Simulation summary

Task: estimate the r2SCAN+rVV10 result for wurtzite Al0.67Sc0.33N with C on 4.17% of the anion sites and O on 4.17% of the anion sites (stress-free, one quasi-random Al32Sc16C2N44O2 cell, single domain) (remark: this method missed its lab check).
Answer: piezoelectric constant d33 21.9 pm/V, piezoelectric constant d31 -7.7 pm/V, piezoelectric constant d15 -2.4 pm/V and piezoelectric constant d33,f of a clamped film (along c) 12.36 pm/V

Task: estimate the DFT (LDA) result for anion-substituted WZ ZnO ([Se] = 4.17% of anions) (σ = 0, Zn48O46Se2 supercell, monodomain) (remark: the same calculation in r2SCAN+rVV10 missed its lab check).
Answer: piezoelectric constant d33 11.3 pm/V, piezoelectric constant d31 -5.7 pm/V, piezoelectric constant d15 -13.7 pm/V and piezoelectric constant d33,f of a clamped film (along c) 5.59 pm/V